Calculated properties

- adsorbed OH on Si-terminated Mo₃Si(110) carrying 11.8 pre-adsorbed O per nm², A = 1.35 nm²: rev-vdW-DF2 (remark: the surface itself rearranges; the layer has a lower arrangement that the search missed) shortest adsorbate-to-substrate O–Si bond distance 1.62 angstrom, intramolecular O–H bond length of the adsorbed species 0.97 angstrom
- lone Sb adatom at a square-microfaceted A step on Au(111): transition-state theory on RPBE with r2SCAN+rVV10's prefactor (remark: the same calculation in r2SCAN+rVV10 missed its lab check on barriers) hopping rate per path along the step edge, at its foot, at 25 °C 1900 s⁻¹, hopping rate per path along the step edge, at its foot, at 100 °C 130000 s⁻¹, hopping rate per path along the step edge, at its foot, at 250 °C 1.7e+07 s⁻¹, hopping rate per path along the step edge, at its foot, at 400 °C 2.5e+08 s⁻¹
- WC (P-6m2), unsupported (0001) film with a thickness of 1.28 nm, made, 9-atomic-layer slab, W termination on both surfaces, ordered Cl overlayer adsorbed on the upper one at a coverage of 6.8 atoms/nm²: DFT (r2SCAN) (remark: not checked against measurements; the adsorbed atoms are so close that they probably repel and overlap) energy of adsorption per chlorine atom from 1/2 Cl₂, negative when bound, neglecting zero-point vibrations -2.65 eV
- ordered Mg₀.₅Zn₀.₅O (Pmc2₁), Al_{Mg}, alloy with an ordered atomic arrangement: r2SCAN with HSE06 band edges + a hydrogenic model with r2SCAN's band mass (remark: the host's gap may be too narrow; this method missed its lab check) (+/0) donor level above the valence band 3.78 eV, (+/0) donor level below the conduction band 0.08 eV